DFT results

Q: What does r2SCAN+rVV10 give for a (010)-oriented BeZnTe2 surface in Pmn2_1 (top layer ZnTe, then BeTe, from the bulk band edges)?
A: The electron affinity is 3.06 eV.

Q: What does HSE06 give for a (111)-oriented β-Y2Si2O7 surface in C2/m (top layer O, then YO, from the bulk band edges)?
A: The electron affinity is 0.80 eV.

Q: What does r²SCAN give for a (010)-oriented AlSrB3O7 surface in Cmme (top layer B, then O, from the bulk band edges)?
A: The electron affinity is 2.36 eV.

Q: What does r²SCAN give for a (02-21)-oriented Li2BH6N surface in R-3 (top layer H, then 2 H, from the bulk band edges)?
A: The electron affinity is 1.37 eV.

Q: What does r²SCAN give for a (10-12)-oriented TiHf2Ba3O9 surface in P-3m1 (top layer half a layer of O, then Ba3Hf2TiO3, from the bulk band edges)?
A: The electron affinity is 1.96 eV.

Task: estimate the r²SCAN result for a (100)-oriented K2NaN3H6 surface in P4_2/m (top layer 2 H, then 2 H, 2 N, 2 H, NaN (out of NaNH2) and 4 K, from the bulk band edges).
Answer: electron affinity 2.35 eV

Q: What does r2SCAN+rVV10 give for a (110)-oriented ordered GaSb0.75As0.25 surface in P-43m (top layer Ga2Sb2, then Ga2SbAs, from the bulk band edges)?
A: The electron affinity is 4.62 eV.

Q: What does HSE06 give for a (101)-oriented Bi2Mg2Ba surface in I4/mmm (top layer half a layer of Ba, then Mg, from the bulk band edges)?
A: The electron affinity is 2.12 eV.

Q: What does HSE06 give for a (10-11)-oriented SrGe7P12 surface in R-3 (top layer Sr, then Ge, from the bulk band edges)?
A: The electron affinity is 2.38 eV.

Task: estimate the r²SCAN result for a (11-1)-oriented NbCaF7 surface in P2_1/m (top layer F, then 3 F, from the bulk band edges).
Answer: electron affinity 4.69 eV

Task: estimate the HSE06 result for a (110)-oriented UP4S12 surface in I4_1/a (top layer half a layer of S, then half a layer of S, S, P, P, S, S, S, U, S, S, S, P, P, S and 2 S, from the bulk band edges).
Answer: electron affinity 4.43 eV

Q: What does r2SCAN+rVV10 give for a (11-26)-oriented BiSiTe3 surface in P-31m (top layer 1.5 Te (out of BiSiTe3), then Si0.5Te1.5 (out of BiSiTe3), BiSi0.5Te1.5 (out of BiSiTe3), BiSiTe1.5 (out of BiSiTe3) and BiSiTe3, from the bulk band edges)?
A: The electron affinity is 4.26 eV.

Q: What does r²SCAN give for a (100)-oriented TlKO surface in C2/m (top layer K, then Tl, from the bulk band edges)?
A: The electron affinity is 2.10 eV.

Q: What does HSE06 give for a (101)-oriented MgSi2B12 surface in Pnma (top layer B, then SiB3, Mg, 2 B, 2 B, B, SiB3, Mg, 3 B, Si, B, 2 B, 2 B, 3 B and Si, from the bulk band edges)?
A: The electron affinity is 2.69 eV.

Q: What does r²SCAN give for a (001)-oriented alpha-Hf2O9P2 surface (top layer HfO3, then OP, from the bulk band edges)?
A: The electron affinity is 1.13 eV.

Task: estimate the HSE06 result for a (210)-oriented Sr3NF3 surface in Pm-3m (top layer SrF2, then Sr2NF, from the bulk band edges).
Answer: electron affinity 0.54 eV

Task: estimate the r2SCAN+U result for a (11-23)-oriented huntite-type TbFe3B4O12 surface (top layer O (out of BO), then half a layer of B, Tb, O (out of 3 O), O, O, half a layer of Fe, BO, 2 O, half a layer of O and Fe, from the bulk band edges) (remark: 4f levels left out).
Answer: electron affinity 4.39 eV

Q: What does r²SCAN give for the (010) surface of KEr(SO4)2 in P21/c (ending in O over K, from the bulk band edges) (remark: 4f levels left out)?
A: The electron affinity is 0.35 eV.

Task: estimate the r²SCAN result for a (10-12)-oriented NiBiTeO6 surface in P-31c (top layer 2 O, then 2 O and NiTe, from the bulk band edges).
Answer: electron affinity 6.04 eV

Q: What does r²SCAN give for a (01-18)-oriented SrAl2O7B2 surface in R-3c (top layer O, then Al, from the bulk band edges)?
A: The electron affinity is 2.16 eV.

Q: What does HSE06 give for a (101)-oriented Sn2PtRuNb2 surface in I-42d (top layer Pt, then NbSn and Ru, from the bulk band edges)?
A: The electron affinity is 3.79 eV.

Q: What does HSE06 give for a (001)-oriented double perovskite WCaSr2O6 surface in P2_1/c (top layer 2 O, then CaW, from the bulk band edges)?
A: The electron affinity is 2.18 eV.

Task: estimate the HSE06 result for a (001)-oriented AlBa3As3 surface in Cmce (top layer Ba, then 2 Ba, from the bulk band edges).
Answer: electron affinity 1.90 eV

Task: estimate the HSE06 result for a (10-2)-oriented monoclinic MnSb2S4 surface (top layer Sb, then S, S, S and S, from the bulk band edges).
Answer: electron affinity 3.18 eV